Relaxed structures from a DFT study of the ligand transfer F* + SiCl4 → Cl* + SiFCl3, which hands Cl to a top Zn atom (originally bonded to 5 F) on ZnF2(110)

They can include metastable forms and reference structures, such as a clean host or a free molecule. Learned potentials proposed many of the starting structures, and made any amorphous part.

A slab (Cl4F96SiZn48), relaxed in r2SCAN+rVV10 with the first 40 atoms held:
149
Lattice="13.2354 0 0 6.6177 12.4841 0 0 0 27.5" pbc="T T F"
F 0.038 0 6
F 6.654 0 6
F 6.655 3.121 6
F 13.273 3.121 6
F 6.655 6.242 6
F 13.272 6.242 6
F 6.656 9.364 6
F 13.272 9.363 6
F 4.474 1.561 6.997
F 11.092 1.561 6.997
F 4.474 4.682 6.997
F 11.091 4.682 6.997
F 4.474 7.803 6.997
F 11.091 7.803 6.997
F 11.091 10.924 6.997
F 17.709 10.924 6.997
Zn 6.56 1.561 7.133
Zn 13.178 1.561 7.133
Zn 6.56 4.682 7.133
Zn 13.178 4.682 7.133
Zn 6.56 7.803 7.133
Zn 13.178 7.803 7.133
Zn 6.56 10.924 7.133
Zn 13.178 10.924 7.133
F 2.024 1.561 7.246
F 8.642 1.561 7.245
F 8.642 4.682 7.246
F 15.259 4.682 7.246
F 8.642 7.803 7.246
F 15.259 7.803 7.245
F 8.642 10.924 7.246
F 15.259 10.924 7.246
Zn 3.267 0 7.311
Zn 9.885 0 7.311
Zn 3.267 3.121 7.311
Zn 9.884 3.121 7.311
Zn 9.884 6.242 7.311
Zn 16.502 6.242 7.311
Zn 9.884 9.363 7.311
Zn 16.502 9.363 7.311
F 13.078 0.003 8.558
F 6.461 3.121 8.557
F 13.084 3.125 8.564
F 6.46 6.243 8.557
F 13.087 6.244 8.572
F 6.461 9.364 8.558
F 13.085 9.359 8.564
F 13.078 12.482 8.557
F 3.407 0.001 9.262
F 3.399 3.128 9.262
F 10.032 3.126 9.262
F 10.027 6.242 9.265
F 3.396 6.255 9.27
F 10.03 9.361 9.263
F 16.627 9.35 9.272
F 16.644 12.476 9.261
F 1.322 1.559 10.44
F 7.94 1.562 10.427
F 7.942 4.682 10.432
F 7.941 7.803 10.435
F 7.941 10.926 10.432
F 14.554 10.923 10.448
Zn 9.929 1.562 10.542
F 14.552 4.691 10.471
F 14.552 7.794 10.494
Zn -0.001 0.001 10.557
Zn 6.618 0.002 10.554
Zn 3.31 1.559 10.55
Zn 6.622 3.121 10.558
Zn 13.238 3.122 10.566
Zn 3.312 4.688 10.558
Zn 9.928 4.684 10.56
Zn 6.617 6.242 10.554
Zn 13.232 6.241 10.591
Zn 9.927 7.802 10.557
Zn 16.545 7.805 10.601
Zn 6.619 9.365 10.558
Zn 13.234 9.363 10.562
Zn 9.927 10.924 10.553
Zn 16.545 10.915 10.563
F 5.298 1.563 10.671
F 11.916 1.563 10.679
F 5.303 4.679 10.674
F 11.914 4.684 10.691
F 5.303 7.805 10.685
F 11.913 7.796 10.689
F 11.912 10.927 10.673
F 18.537 10.923 10.676
F 9.831 0.012 11.832
F 3.219 3.111 11.837
F 9.818 3.119 11.844
F 9.822 9.366 11.847
F 9.825 6.245 11.855
F 16.477 6.223 11.862
F 16.47 9.382 11.873
F 9.834 12.482 11.851
F 6.761 0.021 12.556
F 6.788 3.122 12.562
F 13.388 3.113 12.568
F 6.796 6.235 12.555
F 13.335 6.227 12.634
F 6.804 9.366 12.562
F 13.349 9.378 12.561
F 6.779 12.477 12.56
Zn 9.982 0.015 13.779
Zn 3.358 3.106 13.786
Zn 9.961 3.124 13.794
F 11.22 4.664 13.839
Zn 3.372 6.229 13.832
Zn 9.996 6.245 13.804
F 4.618 7.807 13.814
F 11.218 7.827 13.841
Zn 9.957 9.368 13.797
Zn 9.975 12.479 13.802
F 4.603 1.557 13.879
F 11.216 1.567 13.864
F 4.611 4.652 13.86
F 15.354 7.796 13.945
Zn 16.593 9.369 13.854
F 11.209 10.924 13.887
F 17.842 10.945 13.856
Zn 13.298 1.53 13.976
Zn 6.681 1.575 13.994
Zn 13.3 4.646 14.021
Zn 6.682 4.683 13.981
Zn 6.682 7.798 13.958
Zn 13.297 7.839 14
Zn 6.672 10.908 13.993
Zn 13.296 10.958 13.967
F 2.15 1.543 14.118
F 8.765 1.57 14.123
F 15.377 4.646 14.064
F 8.774 4.697 14.137
F 8.771 7.795 14.14
F 8.757 10.92 14.132
F 15.373 10.97 14.065
F 6.583 0.019 15.13
F 6.606 3.134 15.135
F 13.208 3.064 15.135
F 6.57 6.247 15.119
F 6.567 9.341 15.131
F 13.254 9.42 15.129
F 19.819 12.464 15.132
Cl 13.187 6.254 15.686
F 3.579 6.449 16.057
Cl 16.506 9.34 16.495
Si 16.975 7.499 17.251
Cl 5.617 7.463 17.904
Cl 15.647 7.008 18.661

A slab (Cl4F96SiZn48), relaxed in r2SCAN+rVV10 with the first 40 atoms held:
149
Lattice="13.2354 0 0 6.6177 12.4841 0 0 0 27.5" pbc="T T F"
F 0.038 0 6
F 6.654 0 6
F 6.655 3.121 6
F 13.273 3.121 6
F 6.655 6.242 6
F 13.272 6.242 6
F 6.656 9.364 6
F 13.272 9.363 6
F 4.474 1.561 6.997
F 11.092 1.561 6.997
F 4.474 4.682 6.997
F 11.091 4.682 6.997
F 4.474 7.803 6.997
F 11.091 7.803 6.997
F 11.091 10.924 6.997
F 17.709 10.924 6.997
Zn 6.56 1.561 7.133
Zn 13.178 1.561 7.133
Zn 6.56 4.682 7.133
Zn 13.178 4.682 7.133
Zn 6.56 7.803 7.133
Zn 13.178 7.803 7.133
Zn 6.56 10.924 7.133
Zn 13.178 10.924 7.133
F 2.024 1.561 7.246
F 8.642 1.561 7.245
F 8.642 4.682 7.246
F 15.259 4.682 7.246
F 8.642 7.803 7.246
F 15.259 7.803 7.245
F 8.642 10.924 7.246
F 15.259 10.924 7.246
Zn 3.267 0 7.311
Zn 9.885 0 7.311
Zn 3.267 3.121 7.311
Zn 9.884 3.121 7.311
Zn 9.884 6.242 7.311
Zn 16.502 6.242 7.311
Zn 9.884 9.363 7.311
Zn 16.502 9.363 7.311
F 13.084 0.004 8.555
F 6.463 3.122 8.556
F 13.084 3.127 8.563
F 6.467 6.242 8.559
F 13.086 6.243 8.571
F 6.465 9.363 8.558
F 13.083 9.361 8.563
F 13.082 12.482 8.556
F 3.404 0.003 9.26
F 10.017 0.01 9.263
F 3.392 3.124 9.263
F 10.017 3.135 9.274
F 3.395 6.245 9.263
F 10.011 6.23 9.274
F 10.022 9.35 9.262
F 16.629 9.361 9.261
F 1.322 1.562 10.446
F 7.937 1.563 10.445
F 7.938 10.923 10.434
F 14.554 10.919 10.446
F 7.936 4.683 10.465
F 14.553 4.694 10.477
F 7.932 7.804 10.454
F 14.552 7.797 10.477
Zn 9.927 10.924 10.54
Zn 16.543 10.926 10.544
Zn -0.001 0.001 10.553
Zn 6.619 0 10.553
Zn 3.31 1.561 10.553
Zn 9.926 1.573 10.567
Zn 6.615 3.122 10.553
Zn 13.231 3.125 10.559
Zn 3.306 4.684 10.554
Zn 9.924 4.681 10.605
Zn 6.611 6.243 10.556
Zn 13.227 6.244 10.591
Zn 9.92 7.789 10.568
Zn 16.542 7.805 10.558
Zn 6.614 9.366 10.558
Zn 13.228 9.362 10.566
F 5.296 1.557 10.665
F 11.916 1.561 10.673
F 5.292 4.682 10.661
F 11.916 4.689 10.693
F 5.293 7.806 10.664
F 11.912 7.797 10.689
F 11.914 10.926 10.671
F 18.53 10.928 10.659
F 3.216 -0.001 11.844
F 3.24 3.12 11.845
F 9.839 9.377 11.831
F 16.472 9.369 11.845
F 16.45 12.476 11.837
F 9.839 3.109 11.883
F 16.473 6.243 11.851
F 9.833 6.252 11.884
F 6.757 0.002 12.555
F 6.728 3.12 12.554
F 13.392 3.115 12.557
F 6.717 6.244 12.56
F 13.365 6.256 12.635
F 6.735 9.372 12.562
F 13.366 9.366 12.571
F 6.782 12.467 12.554
Zn 3.35 0.005 13.794
Zn 3.363 3.116 13.794
F 11.226 4.694 13.789
Zn 3.328 6.242 13.802
Zn 9.977 9.386 13.775
Zn 16.608 9.366 13.795
Zn 16.58 12.474 13.785
F 11.219 1.523 13.856
F 4.599 1.563 13.887
Zn 9.987 3.115 13.864
F 4.586 4.695 13.934
Zn 9.958 6.251 13.865
F 4.591 7.787 13.926
F 11.212 7.834 13.883
F 11.215 10.944 13.876
F 17.836 10.921 13.893
Zn 13.297 1.522 13.955
Zn 6.68 1.567 13.974
Zn 13.279 4.648 14.003
Zn 6.667 4.686 13.965
F 8.737 4.67 14.049
F 15.37 4.655 14.043
Zn 6.669 7.799 13.986
Zn 13.286 7.836 14.027
F 8.738 7.851 14.013
Zn 6.68 10.906 13.999
Zn 13.299 10.952 13.98
F 8.752 1.54 14.08
F 2.146 1.558 14.107
F 15.376 7.827 14.054
F 8.761 10.929 14.115
F 15.381 10.919 14.102
F 6.591 0.021 15.128
F 6.595 3.126 15.117
F 13.199 3.057 15.115
F 6.649 6.236 15.134
F 6.595 9.35 15.14
F 13.205 9.42 15.14
F 19.84 12.466 15.129
Cl 13.266 6.229 15.688
Cl 10.379 3.145 16.502
Cl 9.795 6.443 16.535
Si 9.478 4.677 17.503
Cl 7.542 4.349 17.799
F 10.231 4.788 18.872
